First-principles data

Crystal	Symmetry	Functional	G₀W₀ conduction-band complexity factor	G₀W₀ conduction-band effective mass in the light-mass direction [mₑ]	G0W0 electron effective mass along the heaviest direction [mₑ]	Assured Fermi surface complexity factor for electrons from G0W0	Assured electron density-of-states effective mass (G0W0) [mₑ]
tetragonal TlYS$_{4}$	I4/mcm	G0W0@r2SCAN	8.3	0.39	1.91	8.3	2.19
sillenite Bi$_{12}$TiO$_{20}$	-	G0W0@r2SCAN	2.1	1.00	1.00	2.1	1.67
trigonal NaSc2PS2	P-3m1	G0W0@r2SCAN	5.1	0.38	0.90	5.1	1.41
Ag2HgGeTe2S2	C2	G0W0@r2SCAN	0.9	0.12	0.16	0.9	0.12
rhombohedral K$_{2}$TaNbO$_{6}$	R3m	G0W0@r2SCAN	1.4	0.75	1.04	1.4	1.18
Pd2SnS6	P-3m1	G0W0@r2SCAN	9.3	0.49	2.96	6.8	2.08
hexagonal platinum disulfide	P6$_{3}$mc	G0W0@r2SCAN	5.9	0.36	0.49	5.9	1.27
tetragonal Ga$_{2}$GeSe	I$\bar{4}$2d	G0W0@r2SCAN	0.9	0.07	0.07	0.9	0.06
tetragonal TiSn$_{5}$O$_{12}$	P$\bar{4}$2$_{1}$m	G0W0@r2SCAN	1	0.24	5.71	1	0.35
hexagonal NaNbSe$_{2}$	P6$_{3}$/mmc	G0W0@r2SCAN	6.4	0.44	0.81	6.4	2.18
α-strontium metatantalate	-	G0W0@r2SCAN	1.5	0.60	4.31	1.5	1.41
trigonal Pd$_{2}$HfS$_{6}$	P3m1	G0W0@r2SCAN	8	0.45	2.16	7.5	2.33
trigonal Na$_{6}$LiSc$_{14}$As$_{7}$S$_{14}$	P$\bar{3}$	G0W0@r2SCAN	5	0.35	0.71	5	1.25